Crystal, Space group, System, Theory, Remark, Result
WO2Cl2(g) + (CH3)2NNH2(g) → WO2(CH3N(CH3)NH)Cl(g) + HCl(g), -, -, transition-state theory with Eckart tunneling on CCSD(T)//ωB97X-D3(BJ), "the same calculation in ωB97M-V missed its lab check on rates; its basis overbinds saddles with such heavy atoms, so the barrier is probably too low", "log10 of the rate constant in cm³ molecule⁻¹ s⁻¹ (100 °C, high-pressure limit) -16.2; log10 of the rate constant in cm³ molecule⁻¹ s⁻¹ (200 °C, high-pressure limit) -16.0; log10 of the rate constant in cm³ molecule⁻¹ s⁻¹ (300 °C, high-pressure limit) -15.9; log10 of the rate constant in cm³ molecule⁻¹ s⁻¹ (400 °C, high-pressure limit) -15.8"
gaseous Ni(EtCp)F, -, name: (ethylcyclopentadienyl)fluoronickel, binary-encounter-Bethe (BEB) theory on G0W0 levels//ωB97X-D3(BJ), not checked against measurements, "electron-impact ionization rate coefficient (Maxwellian electrons, kT = 2 eV) 4.5e-16 m³/s; electron-impact ionization rate coefficient (Maxwellian electrons, kT = 3 eV) 3.6e-15 m³/s; electron-impact ionization rate coefficient (Maxwellian electrons, kT = 5 eV) 2.3e-14 m³/s; electron-impact ionization rate coefficient (Maxwellian electrons, kT = 10 eV) 1.3e-13 m³/s"
Bi impurity at the bcc-Mo Σ13(510)[001] STGB, -, one solute atom per 0.76 nm², PBEsol, the same calculation in r2SCAN missed its lab check, segregation energy from a substitutional site in bulk Mo (negative if bound) (most stable site) -1.92 eV
Ga_Hf near the a-HfO2/a-InGa3Zn2O8 interface, -, "5.8 Å into the amorphous HfO2 from interface 2, at a site bonded to 7 O", HISS, one site in one model; includes a wider rearrangement of the stack; involves a charge at which the stack's own anions bond to each other; the same calculation in HSE06 missed its lab check, transition level above valence band of amorphous InGa3Zn2O8 (+1/-1) 1.59 eV
α-alumina, -, "(Cl_{O}–Ca_{Al}) defect complex, charge +1, spin 1/2, about C1 symmetry, nucleus: O with 3 Al at 1.85 to 1.94 Å, 1 Ca at 2.09 Å and 1 O at 2.09 Å, 2.09 Å from the atom with the most spin", HSE06, -, net p spin on the atom (in its PAW sphere) 0.346 electrons
monoclinic HfO2, P21/c, "N on O's site next to Nb on Hf's site, charge +1, spin 1/2, on the O site with 3 Hf at a mean 2.08 Å, about C1 symmetry, nucleus: Nb with 6 O at 1.92 to 2.20 Å and 1 N at 2.01 Å, part of the defect, 2.01 Å from the atom with the most spin", HSE06, transition-metal guests' couplings missed their lab check; this charge is never the stable one, isotropic ⁹³Nb hyperfine coupling a -47.6 MHz; axial ⁹³Nb hyperfine coupling b (A∥ = a + 2b) -2.97 MHz
superlattice built from repeated rutile TiO2/SiO2 (101) bilayers, -, "3 and 1 cation planes in turn, stress-free, space group P21/c, the ideal rutile cell's axes, single domain at 0 K and fixed strain", r2SCAN+rVV10 with PBEsol's Born charges and ε∞, this method missed its lab check; undoped rutile TiO2 comes out much too soft, lowest principal static permittivity 81.5; middle principal static permittivity 94.0; highest principal static permittivity 137
tantalum aluminum carbide (Ta2AlC), "P63/mmc, hexagonal", point defect Pd_{i}, r²SCAN, -, magnetic moment of Pd 0 μB; relaxation volume 13.4 Å³; shortest Pd-Al distance 2.26 Å; shortest Pd-Ta distance 2.85 Å
Mo-for-Sc substitution at the Σ11 (113)[1-10] STGB of L1₂-ordered Al3Sc, -, 0.9 solute atoms per nm², RPBE, not checked against measurements, segregation energy from the same sort of site in bulk Al3Sc (negative if bound) (most stable site) -0.75 eV
(111)-oriented TiN with one NH on every N site of the next growth layer, -, "O atom (bonded to C, and to Ti of the surface; accepting an H bond from O) of intact adsorbed hexafluoroacetylacetone (enol), coverage 1.08 per nm²", PBEsol ΔSCF on r2SCAN+rVV10 geometries, not checked against measurements; an idealized termination; a bond of the surface opens, "core-level O 1s binding-energy shift (relative to O bonded to C in gaseous Hhfac, after adding the adsorbate-free surface's work function) -4.73 eV"
reaction EtCpH* → (EtCp)* + H* on Si-terminated NiSi2(111) precovered with 13.0 Si per nm², -, "1.15 nm² cell, EtCpH: 1-ethylcyclopentadiene", harmonic transition-state theory on r2SCAN+rVV10//rev-vdW-DF2, "the same calculation in rev-vdW-DF2 missed its lab check on clean surfaces' barriers; the barrier may be too high, as the path starts above the reactants' lowest state; the surface itself rearranges", log10 of the reaction probability per collision from the gas (300 °C) -2.3
a-InGaO (In:Ga = 1:2), -, "O atom (bonded to 2 In and 1 Ga; 3.44 Å from the defect) at an O vacancy holding one H (charge -1; as H on metal; the missing O was bonded to 3 Ga; nearest metals Ga at 2.0 Å, Ga at 2.0 Å, Ga at 2.6 Å, In at 3.2 Å and Ga at 3.3 Å)", LAK on r2SCAN geometries, "such values missed their lab check; a learned potential made the glass; metals trap two of the electrons, and in HSE06 such forms are almost never as stable as charge +1", quadrupole coupling C_Q of ¹⁷O 4.92 MHz
AlH(CH3)F* → Al(CH3)F* + H* on Al/Ru-terminated RuAl(110), -, -, RPBE//rev-vdW-DF2, this method puts whole depositions too far uphill, reaction energy (each species adsorbed separately) 0.16 eV
amorphous In-Ga-Zn oxide (In:Ga:Zn = 2:3:1), -, "In atom (bonded to 6 O; 3.66 Å from the defect) at an O vacancy holding one H (charge -1; as H on metal; the missing O was bonded to 2 In, 1 Ga and 1 Zn; nearest metals In at 1.7 Å, Zn at 2.2 Å, Ga at 2.3 Å, In at 3.1 Å and Ga at 3.4 Å)", HSE06 on r2SCAN geometries, "such values missed their lab check, which had only other elements; a learned potential made the glass; it may ionize in a larger cell; metals trap two of the electrons, and in HSE06 such forms are almost never as stable as charge +1; the sign means little, as η is near 1", quadrupole coupling C_Q of ¹¹⁵In -133 MHz
short-circuited CoSi2(001)/Hf0.5Zr0.5O2(001)/CoSi2(001) capacitor with a ferroelectric Pca2_1 film and Si-terminated electrodes, -, "8 cation planes thick, ordered alloy, fluorite-type CoSi2 strained to fit the film, abrupt single-domain model, polarization counted from cubic fluorite, with 1/2 O removed and 1/2 F added for each outermost cation at its top interface, at the top electrode", TASK on r2SCAN+rVV10 geometries, the same calculation in r2SCAN+rVV10 missed its lab check; the electrode is strained by up to 5.1%; includes any change in the interface's bonding, change in the electron barrier on polarization switching (pointing away from the electrode minus toward it) -0.77 eV
B3-type AlN with cation-site occupancies of 12.5% B and 12.5% Gd, -, "stress-free, one quasi-random Al36B6Gd6N48 cell", LDA, not checked against measurements, lattice constant a 4.385 Å
tantalum diboride, "P6/mmm, hexagonal", point defect Cd_{i}, r²SCAN, not checked against measurements; the ideal crystal is unstable in this method; it pushes an atom of B off its site, solution energy (against bulk Cd) 11.42 eV
protolytic elimination of HBr from TaBr3F2 + HF to form TaBr2F3 in the gas phase, -, -, transition-state theory with Eckart tunneling on PBE0-D3(BJ)//ωB97X-D3(BJ), the same calculation in ωB97M-V missed its lab check on rates, "log10 of the rate constant in cm³ molecule⁻¹ s⁻¹ (100 °C, high-pressure limit) -12.6; log10 of the rate constant in cm³ molecule⁻¹ s⁻¹ (200 °C, high-pressure limit) -12.6; log10 of the rate constant in cm³ molecule⁻¹ s⁻¹ (300 °C, high-pressure limit) -12.7; log10 of the rate constant in cm³ molecule⁻¹ s⁻¹ (400 °C, high-pressure limit) -12.6"
H_i near the interfaces of Hf0.5Zr0.5O2 with a SiO2 interlayer on Si(001), -, "2.1 Å into the amorphous SiO2 from interface 2, the first interface of SiO2 with Hf0.5Zr0.5O2, bonded to 1 O at charge +1, bonded to 1 Hf at charge -1, Fermi level at the VBM of Si, against H2 molecules", HSE06, one site in one model; not converged with the cell's size; not checked against measurements, formation energy (charge +1) 0.10 eV
CH2CC adsorbed on the (100) facet of NiAl with Al as the terminating layer, -, -, RPBE//rev-vdW-DF2, the same calculation in rev-vdW-DF2 missed its lab check, formation energy (against CH4(g) and H2(g)) 4.06 eV
Ge(100)-(2×1) surface made up of H–Ge–Ge–SH dimers with all SH groups on one side of the row, -, "band of the S-H stretch of weakly hydrogen-bonded SH bonded to Ge (3 modes per cell), 1.3 nm² cell", r2SCAN+rVV10, not checked against measurements, "infrared intensity (per cell, field normal to the surface) 0.5 km/mol"
Ti–O bond cleavage in Ti(OH)2F-OTi(OH)3 (a cluster model of TiO2) by HF in aqueous solution, -, "3 further explicit waters, etchant at 1 mol/L, a path on which the metal first binds the new group", r2SCAN-D4/SMD//B3LYP-D4, "this method missed its lab check; the metal has fewer neighbors than in many solids, so may react far more easily than its film; the metal may hold too few waters; ωB97M-V's barriers on metals are below measured ones; forms with a further bridge, which can be much lower, were left out", "Gibbs energy barrier at 25 °C (largest rise from the reactants or any minimum reached first) 57.7 kJ/mol; log10 of the Eyring rate per bond in s⁻¹ (25 °C, 1 mol/L of etchant) 2.7"
amorphous SiBCN with 8 at.% H (Si28B24N54C8H10 model), -, "reaction B-N + CH3OH → B-OCH3 + H-N of one molecule with one B-N bond, at one 1.51 Å bond picked as typical, with the attacked B bonded to 2 N and 1 C, and the leaving N to 1 B and 2 Si at angles of 124° and 140° to the bond", transition-state theory on r2SCAN+rVV10, not checked against measurements; the glass is a bond-switching model; the attacked bond doesn't fully break; no tunnelling or back reaction, "log10 of the prefactor in s⁻¹ (including the zero-point term, 25 °C) 13.0; log10 of the prefactor in s⁻¹ (including the zero-point term, 400 °C) 11.7; log10 of the prefactor in s⁻¹ (including the zero-point term, 900 °C) 11.3"
monoclinic ZrO2, P21/c, "Ru on Zr's site, charge 0, spin 1, about C1 symmetry, nucleus: O with 1 Ru at 2.02 Å and 2 Zr at 2.12 to 2.18 Å, 2.02 Å from the atom with the most spin", r2SCAN on HSE06 geometries, -, quadrupole coupling eQVzz/h of ¹⁷O -4.68 MHz; net spin on the atom (in its Voronoi cell) 0.063 electrons
Ga2O3 with an amorphous structure, -, "O atom (neighbours Ga at 1.82 Å (which has 4 O), Ga at 1.90 Å (6 O), Ga at 1.96 Å (6 O)), defect-free, quenched sample 8, 1 eV broadening, energy scale calibrated to ZnO's measured peak", r2SCAN with a full core hole, such values missed their lab check; a learned potential made the glass, onset of the O K-edge absorption (where the cross-section reaches 0.25 Mb) 532.79 eV; centroid of the O K-edge absorption (over 528 to 548 eV) 539.21 eV; peak energy of the O K-edge absorption (1st of 2 peaks) 535.1 eV; peak energy of the O K-edge absorption (2nd of 2 peaks) 539.2 eV
amorphous InGaZnO4 with 6.9 OH per nm², -, "band of the O-H stretch of hydrogen-bonded OH bonded to two Zn (one mode per cell) at the reacting site after the step O-H* + O-ZnEt* → (O)2Zn* + C2H6 (earlier: ZnEt2 binds at O-H and loses Et as C2H6), 1.2 nm² cell", r2SCAN+rVV10, "such values missed their lab check in r2SCAN+rVV10; one small patch, and a learned potential made the glass; the product may have lower forms; rough for a hydrogen-bonded group", anharmonic wavenumber (Morse estimate) 3466 cm-1
a-GaZnO (Ga:Zn = 1:1), -, "O atom (bonded to 3 Ga at 1.84 to 1.99 Å), defect-free, quenched sample 7", r2SCAN with semicore states, such values missed their lab check; a learned potential made the glass, quadrupole coupling C_Q of ¹⁷O 4.05 MHz
beryllium, "P63/mmc, hexagonal", "in tension along [2-1-10], other stresses relaxed", RPBE, -, true tensile stress (at 13.7% tensile strain) 20.7 GPa; true tensile stress (at 15% tensile strain) 20.5 GPa; true tensile stress (at 17.5% tensile strain) 2.07 GPa
Ni-Al compound Ni2Al3, "P-3m1, trigonal", "Ca diffusing by the vacancy mechanism, on Ni's site, paired with a vacancy of Ni, rich limits set by the pure elements or spontaneous vacancies, ignoring other compounds", RPBE on r2SCAN geometries, the same calculation in r2SCAN missed its lab check; an upper bound; diffusion in real samples may be far faster, activation energy of diffusion with equilibrium vacancies (Ni-rich) 2.60 eV; activation energy of diffusion with equilibrium vacancies (Al-rich) 1.11 eV
a-In–Ga–Zn–O with cation ratio In:Ga:Zn = 1:1:2, -, "O atom (bonded to 2 In, 1 Ga and 1 Zn; 3.22 Å from the defect) at an O vacancy (charge +2; the missing O was bonded to 1 Ga and 3 Zn; nearest metals Zn at 1.7 Å, Zn at 2.4 Å, Ga at 2.4 Å, Zn at 3.0 Å and Ga at 3.3 Å)", r²SCAN, "such values missed their lab check; a learned potential made the glass; includes a lasting rearrangement of the glass; the sign means little, as η is near 1", quadrupole coupling C_Q of ¹⁷O 1.90 MHz; field-gradient asymmetry η 0.90
pristine copper (110) substrate, -, "C atom (in C2H6N; bonded to 3 H and N; one of 2 alike) of the adsorbed product of the step SiMe3(NMe2) → SiMe3* + NMe2*, coverage 0.93 per nm²", PBEsol ΔSCF on r2SCAN+rVV10 geometries, not checked against measurements; the product may have lower forms, "core-level C 1s binding-energy shift (relative to C bonded to 3 H and N in gaseous SiMe3(NMe2), after adding the adsorbate-free surface's work function) -1.73 eV"
"reaction of WOF4(g) with 3 HCOOH(g) to give W(s), 3 CO2(g), H2O(g) and 4 HF(g)", -, -, r2SCAN+rVV10//rev-vdW-DF2, "this method missed its lab check, putting depositions too far uphill", electronic reaction energy 2.30 eV; reaction free energy with each gas at 1 bar (200 °C) -0.26 eV; reaction free energy with each gas at 1 bar (300 °C) -0.76 eV; reaction free energy with each gas at 1 bar (400 °C) -1.27 eV